Task: estimate the DFT-r2SCAN result for Co at the Σ9 (114)[1-10] symmetric tilt grain boundary in fcc Rh (substituting for Rh on the boundary plane, one solute atom per 1.23 nm²) (remark: this method missed its lab check).
Answer: energy of the segregated solute minus that of the solute on a substitutional site in bulk Rh -0.15 eV